Simulation summary

Within MACE-MPA-0 (machine-learned potential), Ga$_{3}$In$_{2}$P$_{3}$Te$_{3}$ (No. 25) is found to have a volume of 27 A^3/atom. Within r²SCAN, Au$_{5}$Cu (No. 65) is found to have a formation energy of 0.0 eV/atom. Within GGA-PBEsol, Sn$_{2}$Zn$_{2}$SbP$_{3}$ (No. 5) is found to have a G$_{VRH}$ of 35.36 GPa, an E$_{Hill}$ of 89.76 GPa, a highest Γ-point phonon frequency of the simulation cell of 330.9 cm-1, a ZnSnP$_{2}$–ZnSnSb$_{2}$ mixing energy (I$\bar{4}$2d endmembers as reference) of 28.39 meV per atom, a Poisson's ratio ν$_{H}$ in the Hill approximation of 0.269 and an aggregate compressional wave velocity V$_{P}$ of 4.732 km s⁻¹. RuScNaH$_{6}$ (No. 216) was studied in HSE (remark: doubtful: it includes the strain energy of another functional's geometry), where its formation energy equals -0.5 eV/atom.